DFT results

formula	space group	theory	remark	net spin moment [μ_B/atom]
HoNiSb2	P4/nmm, tetragonal	DFT (r2SCAN)	4f moments left out	0.0
Y3Ag4Ge4	Immm	r²SCAN+rVV10	-	0.0
ZnBeTe2	P-4m2	DFT (r2SCAN)	-	0.0
Ti4NbC3N2	R-3m, rhombohedral	DFT (r2SCAN)	-	0.0